Simulation summary

When Sc5BiSiSe3S2 in Cm is calculated with r2SCAN+rVV10, the DOS within ~0.4 eV of EF is 0.316 states/eV per atom.

When Cd2Ga2Sn3 in C2/c (P-1 order with 75% unlike pairs) is calculated with PBEsol, the DOS within ~0.4 eV of EF is 0.438 states/eV per atom, the highest zone-center phonon frequency of the computed cell is 147.4 cm^-1 and the total energy with respect to the P1̄ configuration with 50% unlike-atom pairs is 1.060 meV per atom.

We ran HISS on Ca₄ZnCu₅In₂ in #38 and found that its DOS within ~0.4 eV of EF is 0.334 states/eV per atom.

We ran MS2 on TiAlB4 in P6/mmm (+1.5% biaxial strain in the (11-20) plane) and found that its DOS within ~0.4 eV of EF is 0.210 states/eV per atom.

We ran TASK on Nb₆MoMn in #47 and found that its DOS within ~0.4 eV of EF is 0.797 states/eV per atom.

When Cu₃AsS₃Se in #39 is calculated with PBEsol, the DOS within ~0.4 eV of EF is 0.325 states/eV per atom and the energy relative to the ordered Cm structure is 0.724 meV per atom.

We ran r²SCAN on Ta7Co6 in R-3m and found that its DOS within ~0.4 eV of EF is 0.973 states/eV per atom.

When InB₂N₃ in #187 is calculated with LDA, the DOS within ~0.4 eV of EF is 0.329 states/eV per atom.

When Cr3SnN in Pm-3m is calculated with r2SCAN+SOC, the DOS within ~0.4 eV of EF is 0.706 states/eV per atom, the maximum local spin moment is 2.548 μ_B and the highest atom-resolved orbital moment mL in absolute value is 0.012 μ_B.

When Tl₂BiO₅ in #15 is calculated with HSE06, the DOS within ~0.4 eV of EF is 0.145 states/eV per atom.

When Pt₃O₈ in #148 (+2% biaxial strain in the (0001) plane, other dimensions held) is calculated with LDA, the DOS within ~0.4 eV of EF is 0.644 states/eV per atom, the energy relative to the unstrained structure is 9.673 meV per atom and the average in-plane stress (σxx + σyy)/2 (tensile > 0) is 6.566 GPa.

We ran LDA on Mo2Ta2S3Te5 in P3m1 (on the lattice of Mo2V2S3Te5) and found that its DOS within ~0.4 eV of EF is 0.497 states/eV per atom and its maximum local spin moment is 0.000 μ_B.

When LaNi₂B₂C in #139 is calculated with PBEsol, the DOS within ~0.4 eV of EF is 0.351 states/eV per atom and the highest zone-center phonon frequency of the computed cell is 1274 cm^-1.

When Ni₈Bi₂P in #71 is calculated with PBEsol, the DOS within ~0.4 eV of EF is 0.860 states/eV per atom, the G_VRH is 32.34 GPa, the Young's modulus (Voigt–Reuss–Hill average) is 90.67 GPa, the Poisson's ratio (Voigt–Reuss–Hill average) is 0.402, the longitudinal wave velocity of the polycrystalline aggregate is 4.331 km/s and the vt (polycrystal) is 1.756 km/s.

When Y₂Ru₂O₇ in #227 (-3% biaxial strain in the (001) plane, other dimensions held) is calculated with r²SCAN (remark: doubtful: the average over energy may be far from the value at the Fermi level itself, and can even change the other way), the DOS within ~0.4 eV of EF is 0.238 states/eV per atom.

When C12H8Br2AuN4 in P-1 is calculated with MS-PBEl (remark: doubtful: the average over energy may be far from the value at the Fermi level itself, and can even change the other way), the DOS within ~0.4 eV of EF is 0.104 states/eV per atom.

When TiWCo₅RuAl₄ in #47 is calculated with PBEsol, the DOS within ~0.4 eV of EF is 0.585 states/eV per atom, the spin polarization P close to the Fermi level is 13.95 % and the maximum local spin moment is 0.637 μ_B.

We ran BEEF-vdW on W₅Ge₃ in #140 and found that its DOS within ~0.4 eV of EF is 0.627 states/eV per atom.

We ran PBEsol on LiNbIrAl in P4/nmm and found that its DOS within ~0.4 eV of EF is 0.555 states/eV per atom and its energy relative to the ordered F4̄3m structure is 413.2 meV per atom.

When YSe₅ in #63 is calculated with rev-vdW-DF2, the DOS within ~0.4 eV of EF is 0.486 states/eV per atom.

When TiNbCu₄Al₂ in #123 (+2% biaxial strain in the (001) plane, other dimensions held) is calculated with PBEsol, the DOS within ~0.4 eV of EF is 0.615 states/eV per atom, the spin polarization P close to the Fermi level is 1.52 %, the maximum local spin moment is 0.499 μ_B and the average in-plane stress (σxx + σyy)/2 (tensile > 0) is 5.635 GPa.

We ran PBEsol+SOC on bcc Fe in Im-3m (spins up-up-down) and found that its DOS within ~0.4 eV of EF is 1.282 states/eV per atom, its maximum local spin moment is 2.015 μ_B, its highest atom-resolved orbital moment mL in absolute value is 0.057 μ_B and its total energy with respect to the ferromagnetically initialised state is 121.1 meV per Fe atom. Experimentally, Fe (bcc, Im-3m) has an ordered moment of 2.2 μB (for Fe, 0 K, neutron diffraction).

When Fe₂NiB in #82 is calculated with r²SCAN, the DOS within ~0.4 eV of EF is 0.641 states/eV per atom, the spin polarization P close to the Fermi level is -50.29 % and the maximum local spin moment is 2.751 μ_B.

When Mo₅Ge₃ in #140 (at 4 GPa) is calculated with vdW-DF-C09, the DOS within ~0.4 eV of EF is 0.670 states/eV per atom.